Within GGA-PBEsol, Fe4Mn2Ni5Pt in Pmm2 is found to have a formation energy of -0.02 eV/atom. Within GGA-PBEsol, BaO8Sc4Sr in P1 is found to have a formation energy of -3.25 eV/atom. Mo4TaW4 in I4/mmm was studied in SevenNet-0 (machine-learned potential), where its formation energy equals -0.10 eV/atom. Within MACE-MPA-0 (machine-learned potential), Co3Ga in Fm-3m is found to have a formation energy of -0.10 eV/atom. MnP2 in P6/mmm was studied in MS0 (remark: not the ground state; doubtful: this method may have relaxed the cell to another structure than the given one), where its formation energy equals 0.45 eV/atom. Within HSE, In2IrMg4Ni in P-6m2 is found to have a formation energy of -0.29 eV/atom. Within PET-OMat-S (machine-learned potential), In2Ni4Sb2Ti3Zr in C2 is found to have a formation energy of -0.49 eV/atom. Al4Ge2PtSc2 in I4/mmm was studied in OFR2 (remark: doubtful: it includes the strain energy of another functional's geometry), where its formation energy equals -0.70 eV/atom. Within SOGGA, CdPb2S2Se in C2 (remark: doubtful: it includes the strain energy of another functional's geometry) is found to have a formation energy of -0.48 eV/atom. Within r2SCAN+D3(BJ), C8H14O6Se2 in P-1 is found to have a formation energy of -0.46 eV/atom. Al4BN4Sb in R3m was studied in vdW-DF (remark: doubtful: it includes the strain energy of another functional's geometry), where its formation energy equals -0.94 eV/atom. Within DFT-LDA, As2RbTlZn2 in P-3m1 (remark: doubtful: it includes the strain energy of another functional's geometry) is found to have a formation energy of -0.23 eV/atom. Within HSE, Ag7Ni in C2/m is found to have a formation energy of 0.11 eV/atom. Within GGA-PBEsol, Ga2Po4Zn in Ama2 is found to have a formation energy of -0.13 eV/atom. Mn4TiW in F-43m was studied in GGA-PBEsol, where its formation energy equals -0.20 eV/atom. Within r²SCAN, CrFe9V2 in P4/mmm (remark: doubtful: the reference from which the result counts may be unsound) is found to have a formation energy of 0.07 eV/atom. Ni3Sb2 in Ibam was studied in MACE-MPA-0 (machine-learned potential), where its formation energy equals -0.16 eV/atom. Ni3Se4V in Imm2 was studied in GGA-PBEsol, where its formation energy equals -0.39 eV/atom. Ti2Si2MoC5 in P3m1 (P3m1 order with 12% unlike pairs) was studied in vdW-DF3-opt1 (remark: doubtful: it includes the strain energy of another functional's geometry), where its formation energy equals 0.00 eV/atom. Ag3CoNi4 in P4mm was studied in PET-OMat-S (machine-learned potential), where its formation energy equals 0.21 eV/atom. BaBr6Te in C2/m was studied in GGA-PBEsol, where its formation energy equals -1.20 eV/atom. Within GGA-PBEsol, Cu2F6U in P321 is found to have a formation energy of -2.21 eV/atom. In3Sc5 in Cmmm was studied in TM (remark: doubtful: it includes the strain energy of another functional's geometry), where its formation energy equals -0.39 eV/atom. Mn6SSe4Te in P3m1 was studied in GGA-PBEsol, where its formation energy equals -0.14 eV/atom.